Calculations on rhombohedral Ge1 Ni2 Si3 (R3m) with r²SCAN yield an E_f of -0.27 eV per atom. With r²SCAN, we obtain for monoclinic O9 Ta2 Zn4 (C2/c) an E_f of -2.31 eV per atom. Calculations on trigonal As2 Ge1 Ni2 O12 Te1 (P312) with HSE06 yield an E_f of -1.19 eV per atom. With r²SCAN, we obtain for orthorhombic Ge1 O4 W1 (Pnna) an E_f of -1.93 eV per atom. Calculations on orthorhombic Ge1 Pb1 Pd3 Sn1 (Pnma) with r²SCAN yield an E_f of -0.37 eV per atom. Calculations on tetragonal Ba4 O5 Y2 (P4/mmm) with r2SCAN+rVV10 yield an E_f of -2.79 eV per atom. Calculations on monoclinic Ge7 O16 Pb1 (C2) (spin-unpolarized) with HSE06 yield an E_f of -1.52 eV per atom. Calculations on monoclinic N7 Si4 Y2 (Cm) with r²SCAN yield an E_f of -1.45 eV per atom. With r²SCAN, we obtain for tetragonal Nd4 Se5 Te1 (I-4) an E_f of -2.11 eV per atom. With r²SCAN, we obtain for Cs3Ta2As4O12Cl (P-1) an E_f of -2.10 eV per atom. With r²SCAN, we obtain for monoclinic Hf7 Na1 Si7 Te7 (C2/c) an E_f of -0.81 eV per atom. With HSE06+D3, we obtain for CaSnTe2 (P-3m1) an E_f of -1.05 eV per atom. With r²SCAN, we obtain for ThCoAsN (P4/nmm) an E_f of -1.23 eV per atom. As measured, ReSi (P213) has a formation enthalpy of -52.7 kJ/mol (298 K). Calculations on cubic rhenium monosilicide (P213) with r²SCAN yield an E_f of -0.29 eV per atom. Calculations on K7La5H2O10 (R-3m) with r²SCAN yield an E_f of -2.43 eV per atom. Calculations on NaBiO3 (R3c) with r2SCANh yield an E_f of -1.19 eV per atom. With r2SCAN+rVV10, we obtain for trigonal Ca7 Ga1 K1 O42 Sn6 Te7 (P3) an E_f of -1.98 eV per atom. Calculations on rhombohedral O6 Te1 W1 (R-3) with r²SCAN yield an E_f of -1.62 eV per atom. With r²SCAN, we obtain for orthorhombic Fe3 Ga1 Rh2 (Immm) an E_f of -0.35 eV per atom. With r²SCAN, we obtain for Ba2CaO2F2 (I4/mmm) an E_f of -3.35 eV per atom. Calculations on monoclinic O12 S1 Y2 Zr5 (P21/m) with r2SCAN+rVV10 yield an E_f of -3.71 eV per atom. Calculations on triclinic O12 Sn4 Ti1 Zr3 (P1) with r²SCAN yield an E_f of -2.69 eV per atom. With r2SCAN+U, we obtain for triclinic Cs3 Ga1 Nb4 O24 W4 (P1) an E_f of -2.55 eV per atom. As measured, BeS (F-43m) has a formation enthalpy of -233.9 kJ/mol (298 K). Calculations on tetragonal beryllium sulfide (P42/mnm) with r²SCAN yield an E_f of -1.17 eV per atom.